Simulation summary

PdYSi2 [R-3m] by r2SCAN → bulk resistivity at room temperature 24.2 μΩ cm
Cu2Ba2O3 [C2/m] by r2SCAN+D4 → conduction-band effective mass 0.93 mₑ
AlScF6 [Fm-3m] by r2SCAN+D3(BJ) → calculated band gap 7.38 eV
Zr4HfSe10 [P-3m1] by rVV10 → calculated band gap 0.25 eV
LiCsI2 [P4/nmm] by PBEsol (remark: without LO-TO splitting) → highest Γ-point phonon frequency 328 1/cm
FeCo4 [R-3m] by HSE06 → V/N 11.9 Å3/atom
La3YPSbBi2 [Pm] by PET-MAD-S 1.6 (machine-learned potential) → enthalpy of formation -1.42 eV atom⁻¹
Pt4S2Se5Te [P3m1] by r2SCAN+D3(BJ) → enthalpy of formation -0.43 eV atom⁻¹
ZrAg2Cs2S3Se [P1] by r2SCAN (remark: doubtful) → conduction-band effective mass 0.61 mₑ
TaYGe [P4/nmm] by PBEsol → electronic density of states near the Fermi level (within about 0.2 eV) 0.989 states/eV per atom, direction-averaged Drude plasma frequency 3.161 eV, in-plane Drude plasma frequency 3.312 eV, Drude plasma frequency for light polarized along c 2.835 eV, orientation-averaged ρλ product 13.15 10⁻¹⁶ Ω m², ab-plane ρ × λ 11.88 10⁻¹⁶ Ω m²
Mo3CP2 [R32] by r2SCAN → bulk modulus K 259 GPa
AuAgBeSiS4 [I-4] by r2SCAN (remark: doubtful: the cell and its end members may not have kept one structure) → ΔE_mix vs. I-4 BeAg2SiS4 and I-4 BeAu2SiS4 -2.177 meV/atom
In2Co3W [P4/mmm] by PET-OMat-S (machine-learned potential) → C44 82.23 GPa, Poisson's ratio (Voigt–Reuss–Hill average) 0.356, longitudinal wave velocity of the polycrystalline aggregate 4.288 km/s, transverse sound velocity vt of the polycrystalline aggregate 2.026 km/s, Debye temperature from elastic constants 277.9 K
Zn4CdSe2Te3 [R3m] by PBEsol+D3(BJ) (remark: doubtful: it includes the strain energy of another functional's geometry) → enthalpy of formation -0.37 eV atom⁻¹
ZnHgSTe [I212121], +0.75% uniaxial strain along [001] by r2SCAN → softest optical mode frequency at q = 0 (negative if unstable) 30.81 1/cm, mean phonon thermal conductivity κph at a temperature of 300 K 1.324 W/m-K, isotropic average of the lattice thermal conductivity tensor at 300 K in the absence of isotopic disorder 1.335 W/m-K
SrAg2GaGe [I4mm] by LDA → enthalpy of formation -0.41 eV atom⁻¹
AlNiSc2 [Pmm2] by HSE06 → bulk modulus K 80 GPa
RhLiNa2H6 [P-3m1], +0.8% biaxial strain in the (0001) plane by PET-MAD-S 1.6 (machine-learned potential) → strain energy per atom 0.296 meV/atom, average in-plane normal stress (+ tensile, − compressive) 0.485 GPa
SrCsH2F [P4/mmm] by PBEsol (remark: doubtful) → hole effective mass (harmonic mean over directions) 0.664 mₑ
GaPS2Se2 [P1] by r2SCAN (remark: without LO-TO splitting) → highest Γ-point phonon frequency 520 1/cm
AlGa2ScN4 [Pmm2] by SevenNet-l3i5 (machine-learned potential) → bulk modulus K 163 GPa
Mn2Ge [P63/mmc], +3% shear strain between [0001] and [11-20] by PBEsol → magnetic moment per atom 1.35 μB/atom
Ir3V2 [Immm], at 12 GPa by r2SCAN+SOC → calculated band gap 0.00 eV
Co4IrSc [F-43m] by HSE06 (remark: doubtful: the k-mesh, or the interpolation on it, may be too coarse) → electronic density of states near the Fermi level (within about 0.2 eV) 0.474 states/eV per atom, near-EF spin polarization -42.75 %
ZnCd2MgSO3 [Pm], +0.8% uniaxial strain along [010] by HSE06 → calculated band gap 1.76 eV
Zn3MgGe2O8 [Cm] by r2SCAN → hole effective mass (harmonic mean over directions) 1.371 mₑ, Γ-point frequency of the computational cell's topmost phonon branch 708.3 1/cm
Cu2AgI4 [P-42m] by r2SCAN+SOC → calculated band gap 0.00 eV
MgAgInAl [Cm] by PBEsol → bulk resistivity at room temperature 8.4 μΩ cm
Ta8AlGaGe2 [P422] by r2SCAN → electronic density of states near the Fermi level (within about 0.4 eV) 0.544 states/eV per atom
CdSr4S5 [I4/mmm] by WC → hole effective mass (harmonic mean over directions) 0.636 mₑ
ZrSc3 [Pmm2] by SOGGA → enthalpy of formation 0.00 eV atom⁻¹
Ca6ZrS8 [Fm-3m] by PBEsol → softest optical mode frequency at q = 0 (negative if unstable) 103.7 1/cm, average ε∞ 5.413, mean phonon thermal conductivity κph at a temperature of 300 K 6.180 W/m-K, isotropic average of the lattice thermal conductivity tensor at 300 K in the absence of isotopic disorder 6.297 W/m-K, direction-averaged n(0) 2.327, birefringence (ne − no) 0.000